DFT results

Task: estimate the HSE06 result for the (001) surface of HgP2 (space group P43212) (4.9 Å film).
Answer: ⟨d_NN⟩ 2.276 Å, slab thickness d between the centres of the outermost atoms 2.724 Å and min. internuclear distance 2.171 Å

Task: estimate the PBEsol+D3(BJ) result for AlGa2S3 (space group Cm, no. 8).
Answer: conduction-band effective mass 0.34 m0

Q: What does HISS give for TaNi3(0001) surface (space group R-3m, no. 166) (19.2 Å thin film)?
A: The work function is 5.08 eV.

Task: estimate the r2SCAN+D3(BJ)-ATM result for ordered In0.2Al0.8As0.2Sb0.8(11-20) surface (space group R3m, no. 160) (6.5 Å thin film).
Answer: IP 5.17 eV

Task: estimate the PET-OMat-S (machine-learned potential) result for ordered CaRu2BSn0.5Si1.5 (space group I4mm, no. 107).
Answer: transverse sound velocity v_t of the polycrystalline aggregate 3.617 km/s and θ_D from the mean sound velocity 474.1 K

Q: What does PET-OMat-S (machine-learned potential) give for Hg substituting for Au in Ca4AuBi3 (space group P4/mmm) (1 in 4)?
A: The substitution energy is 0.42 eV.

Q: What does LDA give for NiAu2(1 1 0) surface (space group I4/mmm, no. 139) (6.0 Å thin film) (remark: doubtful)?
A: The D(E) averaged from about 0.2 eV below to about 0.2 eV above E_F is 1.519 states/eV per atom.

Task: estimate the PBEsol result for a neutral vacancy on the O sublattice (V_O) in Ba2CuO2F (space group R-3m, no. 166) (42-atom supercell, elemental reference states).
Answer: formation enthalpy 4.93 eV

Task: estimate the PBEsol result for MgZrSc5Sn (space group Amm2).
Answer: V/N 22.3 Å³/atom

Q: What does optB88-vdW give for Ti2MoNi(1 1 0) surface (space group P4/mmm, no. 123) (6.6 Å thin film)?
A: The work function is 4.01 eV.

Task: estimate the r2SCAN result for ordered Sr0.5Ca0.5Se0.5S1.5 (space group Aem2, no. 39).
Answer: bulk elastic modulus 54 GPa

Q: What does optB86b-vdW give for Rh7Co2(10-10) surface (space group P-31m, no. 162) (7.9 Å thin film) (remark: not the ground state)?
A: The work function is 4.66 eV.

Task: estimate the PET-OMat-S (machine-learned potential) result for Zr3TiTa2Ge4 (space group Amm2).
Answer: Voigt–Reuss–Hill shear modulus 82.66 GPa, Young's modulus (Voigt–Reuss–Hill average) 207.9 GPa, enthalpy of mixing ΔH_mix from the P4/mbm end members Ti2TaGe2 and Zr2TaGe2 14.46 meV atom⁻¹, polycrystalline Poisson's ratio ν (Hill average) 0.258, longitudinal wave velocity of the polycrystalline aggregate 5.313 km/s and transverse sound velocity v_t of the polycrystalline aggregate 3.036 km/s

Q: What does vdW-DF give for Te replacing Se (Te_Se) in 1T-tin diselenide (1 out of 18) (remark: doubtful: it includes the strain energy of another functional's geometry)?
A: The substitution energy is 0.43 eV.

Task: estimate the PBEsol result for RuSbP(0 1 0) surface (space group Pmn2_1, no. 31) (11.1 Å thin film).
Answer: E_surf 1.86 J m-2

Task: estimate the MACE-MPA-0 (machine-learned potential) result for a neutral N vacancy (next to 3 Nb and 3 V) in Nb3V2C2N3 (space group P3m1) (40-atom cell, from the pure elements).
Answer: formation enthalpy 2.43 eV

Task: estimate the r2SCAN+D3(BJ) result for ordered Ge0.75Si0.25(0 1 0) surface (space group Pmm2, no. 25) (slab thickness 19.5 Å, H-passivated).
Answer: IP 4.27 eV

Q: What does PBEsol give for Cs2BaCd2Se4 (space group C2/m, no. 12)?
A: The bulk elastic modulus is 20 GPa.

Task: estimate the r2SCAN result for Ni replacing Pd (Ni_Pd) (site 4 of 7) in Pt5Pd7 (space group Cm, no. 8) (1 out of 21) (remark: doubtful: two programs disagree under PBEsol).
Answer: M_tot per cell 12.26 μ_B and largest local spin magnetic moment μ_spin 1.261 μ_B

Q: What does r2SCAN+SOC give for I replacing Te (I_Te) in Ni5InTe (space group P4/mmm, no. 123) (1 out of 4)?
A: The substitution energy is 1.52 eV.

Q: What does HSE06 give for Al replacing Mg (Al_Mg) (next to 5 Mg, 8 Rh and 1 Sc) in Mg4ScRh5 (space group P4/mmm, no. 123) (1 out of 16)?
A: The D(E) averaged from about 0.4 eV below to about 0.4 eV above E_F is 0.328 states/eV per atom.

Q: What does MS-PBEl give for the (110) surface of Mg3Ir2Ag (space group P4/mmm) (11.2 Å film)?
A: The work function is 4.35 eV.

Task: estimate the HSE06 result for a neutral vacancy on the Ba sublattice (V_Ba) (site 2 of 2) in Ba2AuSi (space group R3m, no. 160) (28 atoms per supercell).
Answer: D(E) averaged from about 0.4 eV below to about 0.4 eV above E_F 0.519 states/eV per atom

Q: What does LDA give for Fe3Ga2 (space group R-3m, no. 166) (remark: doubtful: it includes the strain energy of another functional's geometry)?
A: The formation energy per atom is -0.14 eV/atom.